DFT results

IrFeO4 (I41md, no. 109)
functional: r2SCAN+U
magnetic moment: 0.0 μ_B/atom